Computed values

According to r²SCAN-D4//ωB97X-D3(BJ), cleavage of the ScCl₂(OH₂)–Cl bond in gas-phase ScCl₃(OH₂) (remark: not checked against measurements) has a bond dissociation energy (BDE) at 0 K of 5.27 eV. According to r²SCAN-D4//ωB97X-D3(BJ), the dissociation of gaseous Y(SiH₃)₃ into Y(SiH₃)₂ and SiH₃ (remark: not checked against measurements) has a bond dissociation energy (BDE) at 0 K of 2.28 eV. At the ωB97M-V//ωB97X-D3(BJ) level, the gas-phase dissociation YHCl2 → YHCl + Cl (remark: not checked against measurements) shows a bond dissociation energy (BDE) at 0 K of 5.42 eV. According to B2GP-PLYP-D3(BJ)//ωB97X-D3(BJ), the gas-phase dissociation Hmmp → (CH3)2COH + CH2OMe (parent molecule: 1-methoxy-2-methyl-2-propanol) (remark: not checked against measurements) has a bond dissociation energy (BDE) at 0 K of 3.43 eV. According to r²SCAN-D4//ωB97X-D3(BJ), cleavage of the GeF(NH₂)₂–F bond in gas-phase GeF₂(NH₂)₂ (remark: not checked against measurements) has a bond dissociation energy (BDE) at 0 K of 5.44 eV. According to CCSD(T)//ωB97X-D3(BJ), the dissociation of gaseous Ga(GeH₃)Cl₂ into GaCl₂ and GeH₃ (remark: not checked against measurements) has a bond dissociation energy (BDE) at 0 K of 2.88 eV. According to CCSD(T)//ωB97X-D3(BJ), cleavage of the Zr(SiH₃)Cl₂–Cl bond in gas-phase Zr(SiH₃)Cl₃ (remark: not checked against measurements) has a bond dissociation energy (BDE) at 0 K of 5.14 eV. According to r²SCAN-D4//ωB97X-D3(BJ), the gas-phase dissociation Zn(SMe)2 → Zn(SMe) + SMe (remark: not checked against measurements) has a bond dissociation energy (BDE) at 0 K of 3.20 eV. According to PBE0-D3(BJ)//ωB97X-D3(BJ), the gas-phase dissociation Hdmap → CH3CH(CH2)OH + NMe2 (parent molecule: 1-dimethylamino-2-propanol) (remark: not checked against measurements) has a bond dissociation energy (BDE) at 0 K of 3.29 eV. At the B2GP-PLYP-D3(BJ)//ωB97X-D3(BJ) level, the unimolecular gas-phase decomposition of In(AsH₃) to In + AsH₃ (remark: not checked against measurements) shows a bond dissociation energy (BDE) at 0 K of 0.11 eV. At the ωB97M-V//ωB97X-D3(BJ) level, the gas-phase dissociation PHMe2 → PHMe + CH3 (remark: not checked against measurements) shows a bond dissociation energy (BDE) at 0 K of 3.11 eV. At the CCSD(T)//ωB97X-D3(BJ) level, the gas-phase dissociation GeH2I → GeH2 + I (remark: not checked against measurements) shows a bond dissociation energy (BDE) at 0 K of 1.75 eV. According to B2GP-PLYP-D3(BJ)//ωB97X-D3(BJ), the gas-phase dissociation Hf(OMe)4(AsH3) → Hf(OMe)4 + AsH3 (remark: not checked against measurements) has a bond dissociation energy (BDE) at 0 K of 0.17 eV. According to PBE0-D3(BJ)//ωB97X-D3(BJ), cleavage of the SiCl₂I–Br bond in gas-phase SiCl₂BrI (remark: not checked against measurements) has a bond dissociation energy (BDE) at 0 K of 3.72 eV. According to PBE0-D3(BJ)//ωB97X-D3(BJ), the gas-phase dissociation BiCl2 → BiCl + Cl (remark: not checked against measurements) has a bond dissociation energy (BDE) at 0 K of 2.78 eV. According to PBE0-D3(BJ)//ωB97X-D3(BJ), cleavage of the SiCl(NH₃)–Cl bond in gas-phase SiCl₂(NH₃) (remark: not checked against measurements) has a bond dissociation energy (BDE) at 0 K of 4.38 eV. At the PBE0-D3(BJ)//ωB97X-D3(BJ) level, the gas-phase dissociation BCl3(thf) → BCl3 + THF (thf: tetrahydrofuran) (remark: not checked against measurements) shows a bond dissociation energy (BDE) at 0 K of 0.70 eV. At the ωB97M-V//ωB97X-D3(BJ) level, the gas-phase dissociation SiCl2(OEt) → SiCl(OEt) + Cl (remark: not checked against measurements) shows a bond dissociation energy (BDE) at 0 K of 2.56 eV. At the CCSD(T)//ωB97X-D3(BJ) level, the gas-phase dissociation CH2(SiMe3)2 → (CH3)3SiCH2Si(CH2)(CH3)2 + H (parent molecule: bis(trimethylsilyl)methane) (remark: not checked against measurements) shows a bond dissociation energy (BDE) at 0 K of 4.30 eV. At the CCSD(T)//ωB97X-D3(BJ) level, the gas-phase dissociation IrF3Cl → IrF3 + Cl (remark: not checked against measurements) shows a bond dissociation energy (BDE) at 0 K of 2.83 eV. According to r²SCAN-D4//ωB97X-D3(BJ), the gas-phase dissociation Co(allyl)(CO) → Co(CO) + allyl (remark: not checked against measurements) has a bond dissociation energy (BDE) at 0 K of 2.69 eV. According to CCSD(T)//ωB97X-D3(BJ), the gas-phase dissociation GeH2(SMe2) → GeH(SMe2) + H (remark: not checked against measurements) has a bond dissociation energy (BDE) at 0 K of 2.99 eV. According to PBE0-D3(BJ)//ωB97X-D3(BJ), the gas-phase dissociation BCl2(OPh) → BCl(OPh) + Cl (remark: not checked against measurements) has a bond dissociation energy (BDE) at 0 K of 5.06 eV. At the r²SCAN-D4//ωB97X-D3(BJ) level, the gas-phase dissociation Ti(SMe)4 → Ti(SMe)3 + SMe (remark: not checked against measurements) shows a bond dissociation energy (BDE) at 0 K of 3.14 eV. According to ωB97M-V//ωB97X-D3(BJ), the gas-phase dissociation AlMe2Et → AlMe2 + C2H5 (remark: not checked against measurements) has a bond dissociation energy (BDE) at 0 K of 3.36 eV. According to PBE0-D3(BJ)//ωB97X-D3(BJ), the gas-phase dissociation SeF5 → SeF4 + F (remark: not checked against measurements) has a bond dissociation energy (BDE) at 0 K of 1.30 eV. According to r²SCAN-D4//ωB97X-D3(BJ), cleavage of the SbO–F bond in gas-phase SbOF (remark: not checked against measurements) has a bond dissociation energy (BDE) at 0 K of 4.70 eV. According to B2GP-PLYP-D3(BJ)//ωB97X-D3(BJ), the gas-phase dissociation Co(NH2)(chd) → Co(NH2) + chd (chd: 1,3-cyclohexadiene) (remark: not checked against measurements; a ground state's spin is unsure; spin-contaminated) has a bond dissociation energy (BDE) at 0 K of 1.79 eV. At the CCSD(T)//ωB97X-D3(BJ) level, the dissociation of gaseous MnH(CO) into MnH and CO (remark: not checked against measurements; spin-contaminated; a ground state's spin is unsure) shows a bond dissociation energy (BDE) at 0 K of 0.49 eV. According to B2GP-PLYP-D3(BJ)//ωB97X-D3(BJ), the gas-phase dissociation Ge(tBu)Cl3 → GeCl3 + tBu (remark: not checked against measurements) has a bond dissociation energy (BDE) at 0 K of 3.19 eV. At the r²SCAN-D4//ωB97X-D3(BJ) level, the gas-phase dissociation CoCp(CO) → CoCp + CO (remark: not checked against measurements) shows a bond dissociation energy (BDE) at 0 K of 2.60 eV. According to PBE0-D3(BJ)//ωB97X-D3(BJ), the gas-phase dissociation EtSH → CH3CH2S + H (parent molecule: ethanethiol) (remark: not checked against measurements) has a bond dissociation energy (BDE) at 0 K of 3.55 eV.